Calculated properties

low-density non-crystalline InGaZnO₄ (mass density 5.53 g/cm³), O atom (bonded to 1 In, 1 Ga and 1 Zn; 3.34 Å from the defect) at interstitial H (charge -1; as H on metal; nearest metals In at 1.8 Å, In at 2.1 Å, Zn at 2.9 Å, In at 3.4 Å and In at 3.5 Å) by DFT (r2SCAN) (remark: such values missed their lab check; a learned potential made the glass; usually not the lowest form at this charge) => ¹⁷O NMR quadrupolar coupling parameter C_Q 5.24 MHz, quadrupolar asymmetry parameter ηQ 0.46